With HSE06, we obtain for CaGe4O9 (space group No. 5) a calculated smallest direct band-gap energy Eg,dir of 5.24 eV and a calculated electronic band gap Eg with SOC included of 5.24 eV.

With r2SCAN+rVV10, we obtain for MgCaBaAs2 (space group No. 36) a calculated smallest direct band-gap energy Eg,dir of 1.20 eV.